DFT results

With DD-RSH-CAM, we obtain for a silver substitutional on carbon in Si2CN4 (space group Aea2, no. 41) (remark: less sure for a partly filled d or f shell) a charge-state transition level (2-/3-) referenced to the VBM of 4.66 eV and a charge-state transition level (2-/3-) under the CBM of 2.80 eV. With DD-RSH-CAM, we obtain for a cadmium substitutional on aluminum in ScAl7N8 (space group Cm, no. 8) (alloy with ordered site occupancy, 2a crystallographic site with 4 adjacent nitrogen atoms, 1.91 Å away on average) (remark: this method missed its lab check) a charge-state transition level (0/1-) referenced to the VBM of 1.41 eV and a charge-state transition level (0/1-) under the CBM of 4.59 eV.